Calculations on 6R-TaS2 in R3m with rVV10 yield a cell length a of 3.384 Å and a c of 35.98 Å. In the lab, it shows a = 3.34 Å (6R). With SOGGA, we obtain for molybdenum substituting for zirconium (Mo_Zr) in orthorhombic perovskite strontium zirconate in Pnma, orthorhombic (12.5% Mo) a theoretical widest band gap in the vicinity of the Fermi level of 2.278 eV and a theoretical gap between the highest occupied and lowest unoccupied levels of 0.000 eV. Calculations on the (100) surface of Ag2Al2SSe3 in C2 (10.8 Å film) with GW (G0W0 from r²SCAN) yield a theoretical bandgap energy of 3.6 eV. Calculations on the (110) surface of NiWO4 in P2/c (7.1 Å film) with PBEsol (remark: not the ground state) yield a total magnetic moment per atom of 0.3 μB per atom. Calculations on Sc2CuNi5Ge in Cm with r2SCAN yield an E_f of -0.4 eV/atom. Calculations on SrHOCl in P6_3mc, hexagonal with r2SCAN yield a cell length a of 4.152 Å and a c of 9.942 Å. Calculations on Cl substituting for O in Ba2OsBiO6 in R-3 (1 in 18) with r²SCANh (remark: not the ground state) yield a theoretical widest band gap in the vicinity of the Fermi level of 1.181 eV, a theoretical gap between the highest occupied and lowest unoccupied levels of 1.181 eV, a M_tot per cell of 8 Bohr magnetons and a maximum local spin moment of 1.625 Bohr magnetons. With PBEsol, we obtain for LaPtGa2(001) surface in Cmcm, orthorhombic (8.6 Å film) a γ_surf of 1.3 J/m^2.